PBEsol gives Nb diffusion in bulk bcc Mo (remark: the same calculation in r2SCAN missed its lab check) a vacancy-mediated migration barrier of substitutional Nb on Mo sites, as an Nb–vacancy pair of 1.29 eV.